Computed values

At the r2SCAN meta-GGA level, NaAu3HfTe4 [P-43m] (+3.6% biaxial strain in the (001) plane, other dimensions held) shows an electron effective mass of 0.13 m_e. According to r2SCAN meta-GGA, SrPdBi2O6 [R3] (remark: doubtful: two programs disagree under PBEsol) has a hole mass (harmonic mean over directions) of 4.967 m_e. According to SCAN0, MgHg3S4 [C2/m] has a theoretical band gap of 2.08 eV. At the SevenNet-l3i5 (machine-learned potential) level, MnFe3Co [I4mm] (remark: doubtful: it relaxed to a cell whose proportions differ from the given one's by over 8%; without LO-TO splitting) shows a highest zone-center phonon of 328 cm-1.